SevenNet-l3i5 (machine-learned potential) gives orthorhombic Ba3HfZr2O9 in Cmmm (remark: without LO-TO splitting) a top zone-centre optical mode of 735 cm⁻¹.
PET-OMAD-S (machine-learned potential) gives rhombohedral Y6ScGaN8 in R-3m (remark: without LO-TO splitting) a top zone-centre optical mode of 588 cm⁻¹.
PET-OMat-S (machine-learned potential) predicts that orthorhombic HfMoTiN3 in Imm2 (remark: without LO-TO splitting) has a top zone-centre optical mode of 619 cm⁻¹.
PET-MAD-S 1.6 (machine-learned potential) predicts that orthorhombic NaBCl4 in Cmcm (remark: without LO-TO splitting) has a top zone-centre optical mode of 684 cm⁻¹.
PET-MAD-S 1.6 (machine-learned potential) gives rhombohedral YAlO3 (yttrium orthoaluminate) in R-3c (remark: without LO-TO splitting) a top zone-centre optical mode of 774 cm⁻¹.
MACE-MPA-0 (machine-learned potential) gives orthorhombic In3P2As in Imm2 (remark: without LO-TO splitting) a top zone-centre optical mode of 310 cm⁻¹.
DFT (PBE) predicts that tetragonal LuCo2GeSi in I4mm (remark: without LO-TO splitting) has a top zone-centre optical mode of 402 cm⁻¹.
SevenNet-l3i5 (machine-learned potential) predicts that a 2D sheet of MoS2 (molybdenum disulfide) (in-plane uniaxial ε = +1.5%, ⊥ shortest lattice translation, other dimensions kept constant) (remark: without LO-TO splitting) has a top zone-centre optical mode of 464 cm⁻¹.